the reaction CN* → C* + N* on Ir(111) precovered with 3.9 C per nm², 1.03 nm² cell by optB88-vdW//rev-vdW-DF2 (remark: not checked against measurements; the search may have missed a lower arrangement of the layer) -> ΔE_rxn (species adsorbed separately) 0.68 eV
bare W(110), reaction ZrCl4 → ZrCl3* + Cl* at a full inhibitor layer of (dimethylamino)trimethylsilane (bound by SiMe3(NMe2) → SiC5H14N* + ½ H2; 2.0 per nm²), 1.48 nm² cell by r2SCAN+rVV10 (remark: not checked against measurements; the inhibitors move aside, over an unknown barrier) -> E(adsorbed products) − E(separated reactants) -2.24 eV